[r2SCAN+rVV10] B1 Be2 F3 H4 (No. 5): average volume per atom = 9.7 Å3/atom
[r2SCAN] Ir3 Pa1 Pd2 Th2 (No. 63): average volume per atom = 20.5 Å3/atom
[r2SCAN] K2 Li1 Sb2 Sc1 (No. 72): average volume per atom = 32.6 Å3/atom
[r2SCAN+rVV10] Cl1 Ir1 Te1 (No. 59): average volume per atom = 23.5 Å3/atom
[r2SCAN+rVV10] K2 Pb2 Se3 (No. 199): average volume per atom = 30.1 Å3/atom
[r2SCAN] Cu3 O4 Pt1 (No. 13): average volume per atom = 11.3 Å3/atom
[r2SCAN+rVV10] Ag1 O2 Pd1 (No. 10): average volume per atom = 13.0 Å3/atom
[PBE] Fe2 Lu1 P2 (No. 139): average volume per atom = 13.4 Å3/atom
[PBE] As6 Sr2 Yb7 (No. 148): average volume per atom = 27.5 Å3/atom
[r2SCAN] H1 N1 O2 Th2 (No. 115): average volume per atom = 14.7 Å3/atom
[r2SCAN+rVV10] S4 Se2 Ti1 Zr2 (No. 164): average volume per atom = 22.6 Å3/atom
[r2SCAN+U] B2 Cr3 O6 (No. 12): average volume per atom = 12.3 Å3/atom